DFT results

crystal & symmetry & functional & result \\
\hline
CoPa2SnO8 & Cmmm & r²SCAN+U & energy above hull 66 meV/atom; density 7.84 g/cm³; formation energy with spin-orbit coupling -2.954 eV/atom \\
C26H36N2O4 & P-1 & r²SCAN+rVV10 & mean Bader charge (C) 0.20 e; mean Bader charge (H) 0.06 e; mean Bader charge (O) -1.18 e; mean Bader charge (N) -1.29 e \\
La2Cu3InAl4 & P-4m2 & DFT (r2SCAN) & resistivity times mean free path along worst axis 28.6 ×10⁻¹⁶ Ω m² \\
AcZn2VN4 & I-42m & DFT (r2SCAN) & electron mass (in the ab plane) 1.5 m_e; electron mass (along c) 0.67 m_e \\
ScCuSn2 & Cmcm & DFT (r2SCAN) & interband ε2 (0.5 eV) 76; interband ε2 (0.75 eV) 65; interband ε2 (1 eV) 47; interband ε2 (1.25 eV) 36; interband ε2 (1.5 eV) 28; interband ε2 (2 eV) 23 \\
BaYbCo4O7 & Cc & r²SCAN+U & nearest neighbours (Co–O) 1.83 Å; nearest neighbours (Yb–O) 2.21 Å; nearest neighbours (Ba–O) 2.72 Å \\
SrLa2Ag2 & Cmcm & DFT (r2SCAN) & nearest neighbours (La–Ag) 3.18 Å; nearest neighbours (Sr–Ag) 3.36 Å \\
Cs2CdPH & P21/m & hybrid DFT (HSE06) & theoretical least direct gap 2.36 eV; theoretical band gap with spin-orbit coupling 2.32 eV \\